Mg4CdO5 [C2/m] (on the lattice of Mg4ZnO5) was studied in DFT-HSE06, where its calculated band gap equals 4.91 eV.